Computed values

When monoclinic lutetium niobate in P21/c is calculated with DFT (PBEsol), the bulk modulus is 189 GPa.

We ran DFT (r2SCAN) on monoclinic lead titanium oxide in P21/m and found that its static dielectric constant is 25.8. In experiments on PbTiO3 (perovskite, P4mm), the static permittivity is 200 (approximate value).

We ran GW (G0W0@r2SCAN) on Ba2ZnO3 in Pnma (on the lattice of Sr2ZnO3) and found that its computed band gap is 3.91 eV.

When monoclinic tantalum(V) oxide in C2/m (external pressure of 9 GPa) is calculated with HLE17, the computed band gap is 2.34 eV. Experiment gives Ta2O5 (phase not stated) at ambient pressure a band gap of 4.0 eV (approximate).

When hexagonal ordered V2In0.5Ga0.5C in P-6m2 is calculated with HSE03, the volume is 12.3 Å³/atom.

We ran TASK on orthorhombic cadmium orthostannate in Pbam (shear strain of +3.6% between the [001] and [010] directions) and found that its computed band gap is 2.02 eV.

We ran hybrid DFT (HSE06) on LiRuF6 in P312 and found that its computed band gap is 3.53 eV.

We ran HISS on cubic CoZnSb in F-43m and found that its volume is 16.2 Å³/atom.

We ran DFT (PBEsol) on Mg2BiSbO6 in R-3 and found that its volume is 12.7 Å³/atom.

When orthorhombic silicon carbide in Imm2 is calculated with DFT (r2SCAN), the lowest optical phonon at the zone centre (negative if imaginary) is 324.5 cm⁻¹.

When monoclinic Rh2Co3Ni in C2/m (uniaxial strain ∥ [001]: +1%) is calculated with DFT (r2SCAN) (remark: without LO-TO splitting), the highest zone-center phonon is 274 cm-1.

We ran hybrid DFT (HSE06) on triclinic Sr2LaRuO6 in P-1 (remark: not the ground state) and found that its largest spin moment on one atom is 1.900 μB.

When orthorhombic Rb3TaS2Se2 in Fmm2 is calculated with MN12-SX, the computed band gap is 3.05 eV.

We ran SevenNet-0 (machine-learned potential) on Ti3Mo2Si2C7 in R3m and found that its lowest optical phonon at the zone centre (negative if imaginary) is 31.99 cm⁻¹.

We ran r2SCAN0 on orthorhombic BeZnTe2 in Pmn21 (+2.4% [001] uniaxial strain, lateral dimensions fixed) and found that its computed band gap is 3.63 eV.

We ran DFT (r2SCAN) on In2GaAlSb3As in P1 and found that its volume is 30.2 Å³/atom.

When YZn3P3 in P63/mmc is calculated with r2SCAN+rVV10, the volume is 19.1 Å³/atom.

We ran DFT (PBEsol) on tetragonal TaVTi4Ga2 in I4/mmm and found that its lowest optical phonon at the zone centre (negative if imaginary) is 78.75 cm⁻¹.

We ran DFT (r2SCAN) on orthorhombic Nb4CN3 in Cmm2 and found that its electron-phonon coupling constant λ is 0.267 and its electrons' mean free path at 300 K is 7.487 nm.

We ran MACE-MPA-0 (machine-learned potential) on VWO5 in Amm2 and found that its lowest optical phonon at the zone centre (negative if imaginary) is -452.2 cm⁻¹.

We ran MACE-MPA-0 (machine-learned potential) on double perovskite Sr2AlTaO6 in Fm-3m and found that its formation energy is -3.23 eV/atom.

We ran DFT (PBEsol) on cubic Ba2TiTaO6 in Fm-3m (remark: without LO-TO splitting) and found that its highest zone-center phonon is 743 cm-1.

We ran HISS on cubic BaSrMg in F-43m and found that its density of states within about 0.2 eV of the Fermi level is 1.516 states/eV per atom and its mean Fermi velocity is 2.753 10⁵ m/s.

We ran B1WC on tetragonal BaMg2Sb2 in I4/mmm and found that its computed smallest direct gap is 1.413 eV.

We ran DFT (r2SCAN) on Nb5VC6 in P-3m1 and found that its density is 7.473 g/cm³, its mean distance to the nearest neighbour is 2.207 Å, its lattice constant a is 3.138 Å, its lattice constant c is 15.31 Å and its mean distance from the Nb site to its 6 nearest neighbours is 2.231 Å.

When tetragonal Au5Pd in P4/mmm is calculated with DFT (r2SCAN), the volume is 17.1 Å³/atom.

When orthorhombic V3C4 in Immm is calculated with r2SCAN+D3(BJ)-ATM, the computed band gap is 0.00 eV.

When monoclinic ordered GeS1.5Se0.5 in Pm (ε_biax = +2% in the (100) plane, all other strains zero) is calculated with r2SCAN+rVV10, the lowest optical phonon at the zone centre (negative if imaginary) is 99.01 cm⁻¹.

When tetragonal NaBaSb in P4/nmm (in the NaBaAs lattice) is calculated with hybrid DFT (HSE06), the computed band gap is 0.64 eV.

When L12 Pt3In in Pm-3m is calculated with DFT (PBEsol), the formation energy is -0.37 eV/atom.

When orthorhombic TaVN2 in Pmm2 is calculated with DFT (r2SCAN), the formation energy is -1.29 eV/atom.

When monoclinic Rb3Cr3Se5S in Cm is calculated with DFT (LDA), the largest spin moment on one atom is 3.025 μB.